Computed values

Task: estimate the r2SCAN+rVV10 result for a (110)-oriented surface of Na3CdBiO (Cmcm, no. 63).
Answer: surface energy σ 0.48 J/m^2

Q: What does r2SCAN give for a (211)-oriented surface of Ca3N2 (Ia-3, no. 206) (remark: may be polar)?
A: The surface energy σ is 1.11 J/m^2.

Task: estimate the r2SCAN result for NaAgF4 (Pnna, no. 52).
Answer: net magnetic moment μ 0.00 μ_B/atom

Task: estimate the HSE06 result for corundum-type Ti2O3 (R-3c).
Answer: calculated smallest direct gap 0.51 eV